DFT results

Formula, Symmetry, Case, Method, Elastic strain energy per atom under a tensile strain of 1.2% [meV per atom], Elastic strain energy per atom under a tensile strain of 3% [meV per atom], Elastic strain energy per atom under a tensile strain of 6% [meV per atom], Elastic strain energy per atom under a tensile strain of 9% [meV per atom], Elastic strain energy per atom under a tensile strain of 12% [meV per atom], Elastic strain energy per atom under a tensile strain of 15% [meV per atom]
cubic ZrN (zirconium nitride), Fm3̄m, "uniaxial deformation normal to the (111) planes, Poisson effect suppressed", r2SCAN, 2.3, 14.0, 54.1, 117.4, 201.4, 303.6